Simulation summary

At the DFT (PBEsol) level, Sc2Zr3MoN6 (No. 65) shows a shear modulus of 153 GPa and a Young's modulus of 385 GPa. According to DFT (r2SCAN), SnGe3W4O16 (No. 146) has a shear modulus of 15 GPa and a Young's modulus of 33 GPa. According to r²SCAN+rVV10, TlSc3(BO3)4 (No. 155) has a shear modulus of 62 GPa and a Young's modulus of 166 GPa. At the r²SCAN+rVV10 level, GdBi16CrGe14Te48 (No. 157) shows a shear modulus of 14 GPa and a Young's modulus of 34 GPa. At the r²SCAN+rVV10 level, Li2Mg(CO3)2·2H2O (P21/c) shows a shear modulus of 34 GPa and a Young's modulus of 86 GPa. According to DFT (r2SCAN), RhGeTe (Pbca) has a shear modulus of 78 GPa and a Young's modulus of 191 GPa. According to DFT (r2SCAN), PtTi9O20 (No. 65) has a shear modulus of 112 GPa and a Young's modulus of 290 GPa. According to r²SCAN+U, La2NiHfO6 (No. 14) has a shear modulus of 73 GPa and a Young's modulus of 190 GPa. According to DFT (r2SCAN), Fe3Co4Ge (No. 123) has a shear modulus of 111 GPa and a Young's modulus of 281 GPa. According to DFT (r2SCAN), LiSrLaMg3N4 (No. 12) has a shear modulus of 78 GPa and a Young's modulus of 189 GPa. At the DFT (r2SCAN) level, Li2Ti2As2O (No. 139) shows a shear modulus of 46 GPa and a Young's modulus of 114 GPa. At the DFT (r2SCAN) level, DyAu2Al2 (No. 129) shows a shear modulus of 38 GPa and a Young's modulus of 104 GPa. At the DFT (r2SCAN) level, La4IrCd6Sn6 (No. 229) shows a shear modulus of 43 GPa and a Young's modulus of 105 GPa. According to r²SCAN+rVV10, Zr5ZnSb2 (No. 140) has a shear modulus of 61 GPa and a Young's modulus of 157 GPa. At the DFT (r2SCAN) level, Dy2O2(CN2) (P-3m1) shows a shear modulus of 28 GPa and a Young's modulus of 78 GPa. At the DFT (r2SCAN) level, Mo5OsSi12 (C2/m) shows a shear modulus of 171 GPa and a Young's modulus of 408 GPa.